According to r²SCAN+rVV10, a parallel-plate capacitor of wurtzite-type AlN(0001) with both V(111) plates grounded (8 cation planes thick, bcc V strained to fit the film, abrupt single-domain model, planes counted from the interface that the polarization points away from) (remark: not checked against measurements; an electrode reconstructed) has a DOS at the Fermi level in cation layer 1 of 0.0087 per eV per cation, a DOS at the Fermi level in cation layer 2 of 0.00066 per eV per cation, a DOS at the Fermi level in cation layer 3 of 7.9e-05 per eV per cation, a DOS at the Fermi level in cation layer 4 of 1.3e-05 per eV per cation, a DOS at the Fermi level in cation layer 5 of 5.8e-05 per eV per cation and a DOS at the Fermi level in cation layer 6 of 0.00046 per eV per cation.
According to r²SCAN+rVV10, a parallel-plate capacitor of wurtzite-type Al$_{0.67}$Sc$_{0.33}$N(0001) with both Al(111) plates grounded (8 cation planes thick, ordered alloy with zigzag chains of the rarer cation, fcc Al strained to fit the film, abrupt single-domain model, polarized from bottom to top, with one N vacancy in the outermost layer at the top interface, one per 55 Å², neutral cell, planes counted from the interface that the polarization points away from) (remark: not checked against measurements; an electrode reconstructed) has a DOS at the Fermi level in cation layer 1 of 0.036 per eV per cation, a DOS at the Fermi level in cation layer 2 of 0.0041 per eV per cation, a DOS at the Fermi level in cation layer 3 of 0.00062 per eV per cation, a DOS at the Fermi level in cation layer 4 of 0.00018 per eV per cation, a DOS at the Fermi level in cation layer 5 of 0.00036 per eV per cation and a DOS at the Fermi level in cation layer 6 of 0.0018 per eV per cation.
According to r²SCAN+rVV10, a ferroelectric Pca2_1 Hf$_{0.5}$Zr$_{0.5}$O$_{2}$(001) film sandwiched between W(110) electrodes under short-circuit conditions (8 cation planes thick, ordered alloy, bcc W strained to fit the film, abrupt single-domain model, polarization counted from cubic fluorite, with V in place of all the outermost cations and 1/2 O added for each outermost cation at its top interface, polarized toward the top interface, planes counted from the interface that the polarization points away from) (remark: not checked against measurements) has a DOS at the Fermi level in cation layer 1 of 0.10 per eV per cation, a DOS at the Fermi level in cation layer 2 of 0.0054 per eV per cation, a DOS at the Fermi level in cation layer 3 of 0.00027 per eV per cation, a DOS at the Fermi level in cation layer 4 of 3e-05 per eV per cation, a DOS at the Fermi level in cation layer 5 of 0.00016 per eV per cation and a DOS at the Fermi level in cation layer 6 of 0.0021 per eV per cation.
According to r²SCAN+rVV10, a parallel-plate capacitor of wurtzite-type Al$_{0.67}$Sc$_{0.33}$N(0001) with both Mo(110) plates grounded (8 cation planes thick, ordered alloy with zigzag chains of the rarer cation, bcc Mo strained to fit the film, single domain, with 1/3 F added for each outermost cation at its top interface, polarized toward the top interface, planes counted from the interface that the polarization points away from) (remark: not checked against measurements) has a DOS at the Fermi level in cation layer 1 of 0.040 per eV per cation, a DOS at the Fermi level in cation layer 2 of 0.0043 per eV per cation, a DOS at the Fermi level in cation layer 3 of 0.00056 per eV per cation, a DOS at the Fermi level in cation layer 4 of 7.8e-05 per eV per cation, a DOS at the Fermi level in cation layer 5 of 0.00013 per eV per cation and a DOS at the Fermi level in cation layer 6 of 0.00067 per eV per cation.
According to r²SCAN+rVV10, (0001)-oriented wurtzite ZnO between short-circuited carbon-terminated TiC(111) electrodes (thickness: 8 cation planes, electrodes: TiC (B1) strained to the film, model: abrupt single-domain, plane numbering: along P) (remark: not checked against measurements; the electrode is strained by up to 5.7%; an electrode reconstructed) has a DOS at the Fermi level in cation layer 1 of 0.0073 per eV per cation, a DOS at the Fermi level in cation layer 2 of 0.00087 per eV per cation, a DOS at the Fermi level in cation layer 3 of 0.00036 per eV per cation, a DOS at the Fermi level in cation layer 4 of 0.00027 per eV per cation, a DOS at the Fermi level in cation layer 5 of 0.00026 per eV per cation and a DOS at the Fermi level in cation layer 6 of 0.00023 per eV per cation.
At the r²SCAN+rVV10 level, a shorted capacitor of wurtzite Al0.86B0.14N (0001) between N-ended TiN(111) electrodes (8 cation planes thick, ordered alloy with zigzag chains of the rarer cation, rock-salt TiN strained to fit the film, single domain, planes counted from the interface that the polarization points away from) (remark: not checked against measurements; an electrode reconstructed; an interface reacted) shows a DOS at the Fermi level in cation layer 1 of 0.0011 per eV per cation, a DOS at the Fermi level in cation layer 2 of 0.00011 per eV per cation, a DOS at the Fermi level in cation layer 3 of 1.3e-05 per eV per cation, a DOS at the Fermi level in cation layer 4 of 3e-06 per eV per cation, a DOS at the Fermi level in cation layer 5 of 1.2e-05 per eV per cation and a DOS at the Fermi level in cation layer 6 of 9.4e-05 per eV per cation.
According to r²SCAN+rVV10, a short-circuited CoSi$_{2}$(001)/Hf$_{0.5}$Zr$_{0.5}$O$_{2}$(001)/CoSi$_{2}$(001) capacitor with a ferroelectric Pca2_1 film and Si-terminated electrodes (8 cation planes thick, ordered alloy, fluorite-type CoSi2 strained to fit the film, abrupt single-domain model, polarization counted from cubic fluorite, with 1/2 O added for each outermost cation at its top interface, polarized toward the top interface, planes counted from the interface that the polarization points away from) (remark: not checked against measurements; the electrode is strained by up to 5.1%) has a DOS at the Fermi level in cation layer 1 of 0.064 per eV per cation, a DOS at the Fermi level in cation layer 2 of 0.0066 per eV per cation, a DOS at the Fermi level in cation layer 3 of 0.00026 per eV per cation, a DOS at the Fermi level in cation layer 4 of 2.1e-05 per eV per cation, a DOS at the Fermi level in cation layer 5 of 3.1e-05 per eV per cation and a DOS at the Fermi level in cation layer 6 of 0.00036 per eV per cation.
At the r²SCAN+rVV10 level, a ferroelectric Pca2_1 Hf$_{0.5}$Zr$_{0.5}$O$_{2}$(111) film sandwiched between Ru(0001) electrodes under short-circuit conditions (6 cation planes thick, ordered alloy, hcp Ru strained to fit the film, abrupt single-domain model, polarization counted from cubic fluorite, with Hf in place of all the outermost cations at its top interface, polarized toward the top interface, planes counted from the interface that the polarization points away from) (remark: not checked against measurements) shows a DOS at the Fermi level in cation layer 1 of 0.093 per eV per cation, a DOS at the Fermi level in cation layer 2 of 0.0054 per eV per cation, a DOS at the Fermi level in cation layer 3 of 0.00026 per eV per cation, a DOS at the Fermi level in cation layer 4 of 0.00031 per eV per cation, a DOS at the Fermi level in cation layer 5 of 0.0057 per eV per cation and a DOS at the Fermi level in cation layer 6 of 0.13 per eV per cation.